Calculated properties

RPBE ΔSCF on r2SCAN+rVV10 geometries gives a Mg atom (bonded to 2 C, and to 4 W of the surface) of intact adsorbed MgCp2 on adsorbate-free W(110) (adsorbed at an areal density of 0.88/nm²) (remark: its lab check passed, but had no case like this; partly dissociated, with a bond stretched by over 18%; its calibration, in a metal, may not carry over) a core-level Mg 2p3/2 binding energy (from the Fermi level, calibrated to one measured line) of 49.77 eV. HSE06 ΔSCF on r2SCAN+rVV10 geometries gives a Mg atom (bonded to 7 C, and to Ge of the surface) of intact adsorbed MgCp2 on clean Ge(100)-p(2×2) with buckled dimers (adsorbed at an areal density of 0.78/nm²) (remark: its lab check passed, but had no case like this; partly dissociated, with a bond stretched by over 18%; its calibration, in a metal, may not carry over) a core-level Mg 2p3/2 binding energy (from the vacuum level of the adsorbate-free surface, calibrated to one measured line) of 55.29 eV. PBEsol ΔSCF on r2SCAN+rVV10 geometries predicts that a Mg atom (in C5H5Mg; bonded to 5 C, and to 3 Ir of the surface) of reacted MgCp2 (split into C5H5Mg (on Ir) and C5H5 (on Ir)) on adsorbate-free Ir(111) (adsorbed at an areal density of 0.98/nm²) (remark: its lab check passed, but had no case like this; its calibration, in a metal, may not carry over; other products may be lower) has a core-level Mg 2p3/2 binding energy (from the Fermi level, calibrated to one measured line) of 49.45 eV.